Simulation summary

| formula | system | method | remark | min. E_f over sites (charge state +1) [eV] | lowest formation energy over sites at charge -1, considering only hydride configurations at -1 [eV] | minimum formation energy across sites in the -1 charge state (O–H configuration with two electrons trapped nearby) [eV] |
|---|---|---|---|---|---|---|
| a-InGaZnO4 with interstitial H | N = 168 atoms, sample 8, E_F − E_CBM = 0, with respect to ½H2 | HISS | a learned potential made the glass; not checked against measurements | -0.69 | 0.53 | 0.15 |